Calculated properties

crystal  space group  case  functional  remark  specific surface energy [J/m²]
(11-20)-oriented AuCu surface  R-3m, no. 166  12.7 Å thin film  MS1  doubtful: it includes the strain energy of another functional's geometry  1.25
(100)-oriented Cu8In surface  I4/mmm, no. 139  15.5 Å thin film  HSE03  doubtful: it includes the strain energy of another functional's geometry  1.39
(100)-oriented YGeS surface  P4/nmm, no. 129  11.2 Å thin film  LDA  doubtful: it includes the strain energy of another functional's geometry  1.37
TaAu4  I4/mmm  (110) surface, 4.1 Å film  HSE  doubtful: it includes the strain energy of another functional's geometry  1.38
(010)-oriented Be2ZnTe3 surface  Cc, no. 9  6.1 Å thin film  LDA  doubtful: it includes the strain energy of another functional's geometry  0.65
(010)-oriented SrPd2Al surface  Pmmn, no. 59  6.9 Å thin film  GGA-PBEsol  -  1.18
(10-11)-oriented Pd3Sn4 surface  R-3m, no. 166  7.3 Å thin film  GGA-PBEsol  -  0.80
Pd5Ag4Zn  P4/mmm  (110) surface, 8.0 Å film  r2SCAN+D3(BJ)-ATM  doubtful: it includes the strain energy of another functional's geometry  1.59
(101)-oriented SrNi4Sn2 surface  I4/mcm, no. 140  10.9 Å thin film  GGA-PBEsol  -  1.31
(100)-oriented BaMg2AuZn surface  I4mm, no. 107  9.0 Å thin film  GGA-PBEsol  -  0.73
Y2PdGa2  C2/m  (010) surface, 8.6 Å film  BEEF-vdW  doubtful: it includes the strain energy of another functional's geometry  1.32
(001)-oriented UBiTe surface  P4/nmm, no. 129  8.9 Å thin film  r²SCAN  doubtful: it includes the strain energy of another functional's geometry  0.35
(11-20)-oriented HfZrCS surface  R3m, no. 160  10.1 Å thin film  HISS  doubtful: it includes the strain energy of another functional's geometry  2.58
(100)-oriented Au3GaSn surface  P21/m, no. 11  10.9 Å thin film  MACE-MPA-0 (machine-learned potential)  -  0.38
(010)-oriented Y5ZrSb6 surface  C2/m, no. 12  19.3 Å thin film  r2SCAN+SOC  doubtful: it includes the strain energy of another functional's geometry  1.10
(11-20)-oriented TlCdInBr6 surface  P312, no. 149  7.0 Å thin film  r²SCAN  -  0.11
RhPt2Ni2Al5  P4/mmm  (110) surface, 8.3 Å film  r²SCAN  -  1.51
(10-10)-oriented Ca3PdGa3Ge2 surface  P-62m, no. 189  17.9 Å thin film  GGA-PBEsol  -  1.04
(10-10)-oriented Sc3NiAu2 surface  P-3m1, no. 164  8.0 Å thin film  HSEsol  doubtful: it includes the strain energy of another functional's geometry  1.45
(111)-oriented PdIn2 surface  Fm-3m, no. 225  18.3 Å thin film  r2SCAN+D3(BJ)  -  1.07
(100)-oriented CaAg2Ge2 surface  I4/mmm, no. 139  8.6 Å thin film  LDA  doubtful: it includes the strain energy of another functional's geometry  1.08
(100)-oriented BaCrS2 surface  P4/nmm, no. 129  11.4 Å thin film  HSE  doubtful: it includes the strain energy of another functional's geometry  0.58
Y3PtAl3Ge2  P-62m  (10-10) surface, 12.0 Å film  r²SCAN  -  1.05
AgSn5  Cmmm  (100) surface, 5.0 Å film  GAM  doubtful: it includes the strain energy of another functional's geometry  0.25